First-principles data

IrCo2AlGa2 (I4mm) by HSE06 (remark: doubtful) -> excess enthalpy over a mechanical mixture of P4/mmm IrCo2Al3 and P4/mmm IrCo2Ga3 3.698 meV atom⁻¹